Calculated properties

| Compound | Space group | System | Theory | Remark | net μ_spin per cell [Bohr magnetons] | Largest local magnetic moment (spin contribution) [Bohr magnetons] |
|---|---|---|---|---|---|---|
| stibnite Sb2S3 | Pnma | V substituting for Sb (3-fold site), 1 in 16 | DFT (r2SCAN) | - | 2 | 1.866 |
| wurtzite InSb | - | tellurium-on-indium substitution (Te_In), 5.56% Te doping | DFT-PBEsol | doubtful | 0.250 | 0.053 |
| wolframite-type O₄ScTa | - | platinum-on-scandium substitution (Pt_Sc), 12.5% Pt doping | r2SCAN+D3(BJ)-ATM | - | 1 | 0.564 |
| scheelite-type O₄SiZr | - | carbon-on-oxygen substitution (C_O), 1 in every 16 substituted | DFT-PBEsol | - | 2 | 0.864 |
| S | P3221 | Ag substituting for S, 1 in 54 | DFT (r2SCAN) | - | 1 | 0.154 |
| rhombohedral LaGaO3 | R-3c | P substituting for O, 16.7% P | DD-RSH-CAM | - | 1 | 0.345 |
| AsFO | P2₁/c, monoclinic | phosphorus-on-oxygen substitution (P_O), 12.5% P doping | r2SCAN+D3(BJ) | - | 1 | 0.485 |
| BaFeO6I | P312 | neutral I interstitial, 27-atom cell | rMS-RPBEl | not the ground state | 14 | 4.012 |